The Re<sub>Mo</sub> defect in WMoSe<sub>2</sub>S<sub>2</sub> in P-6m2 was studied in r²SCAN+rVV10 with HSE06 band edges, where its (+/0) donor level above the valence band equals 1.21 eV and its (+/0) donor level below the conduction band equals 0.05 eV.

Within DFT-r2SCAN, a dilute Cr solute in orthorhombic copper germanium selenide in Imm2 (remark: it replaces Ge) is found to have a solution energy at the solubility limit of 0.82 eV, a volume change of -4.0 Å³ per solute atom and a magnetic moment m of the solute of 3.0 μ_B.

Within r²SCAN on a learned potential's paths, O diffusion via vacancies in Gd<sub>2</sub>Ti<sub>2</sub>O<sub>7</sub> (gadolinium titanate) in Fd-3m (ion charge: -2, path: the easiest) is found to have a migration energy ΔE<sub>m</sub> of 0.47 eV.

The Vac<sub>Zn</sub> defect in bismuth zinc vanadium oxide (BiZn<sub>2</sub>VO<sub>6</sub>) in P-1 (atomic position 2i: 0.28, 0.91, 0.59) was studied in DFT-HSE06 (remark: further charges may be stable), where its (2+/+) double donor level above the valence band equals 1.09 eV, its (2+/+) double donor level below the conduction band equals 2.96 eV, its (+/2-) transition level above the valence band equals 1.34 eV and its (+/2-) transition level below the conduction band equals 2.70 eV.

Within DFT-r2SCAN, the (101) face of V<sub>6</sub>MoMn intermetallic in P4/mmm (a half-occupied layer of V termination above 2 V and MoMn) is found to have an E<sub>vac</sub> − E<sub>F</sub> of 3.7 eV.

Within DFT-r2SCAN, the (001) face of MnFe<sub>5</sub> intermetallic in Amm2 (Fe termination above Fe, Fe and Mn) is found to have an E<sub>vac</sub> − E<sub>F</sub> of 4.3 eV.

Sb vacancy in ullmannite-type IrSbSe in P213 (in the growth that favours it most) was studied in r²SCAN with HSE06 band edges (remark: further charges may be stable), where its formation energy with the Fermi level at midgap equals 3.67 eV.

Al<sub>Hf</sub>–In<sub>Hf</sub> in monoclinic hafnium dioxide was studied in DFT-r2SCAN (remark: the host may rearrange around Al_Hf–In_Hf(0)), where its (0/2-) transition level above the valence band equals 0.72 eV.

Within DFT-r2SCAN, the (10-11) face of strontium nickel copper silicide (Sr<sub>2</sub>Ni<sub>3</sub>CuSi<sub>2</sub>) in P3m1 (Ni termination above Cu) is found to have an E<sub>vac</sub> − E<sub>F</sub> of 3.4 eV.

Within r²SCAN with HSE06 band edges, the V<sub>O</sub> defect in orthorhombic BiBO (crystallographic site 4a located at 0.21, 0.31, 0.54) is found to have a (2+/0) transition level above the valence band of 3.54 eV, a (2+/0) transition level below the conduction band of 1.83 eV, a (0/-) acceptor level above the valence band of 4.74 eV, a (0/-) acceptor level below the conduction band of 0.64 eV, a (-/2-) double acceptor level above the valence band of 4.81 eV and a (-/2-) double acceptor level below the conduction band of 0.56 eV.

Migration of the Pd interstitial in tetragonal strontium titanium oxide (doubly positive) was studied in DFT-HSE06, where its migration barrier in all three dimensions equals 3.10 eV.

The O<sub>i</sub> defect in brannerite-type magnesium metavanadate was studied in DFT-HSE06, where its (+/0) donor level above the valence band equals 1.55 eV, its (+/0) donor level below the conduction band equals 2.61 eV, its (0/2-) transition level above the valence band equals 3.10 eV and its (0/2-) transition level below the conduction band equals 1.05 eV.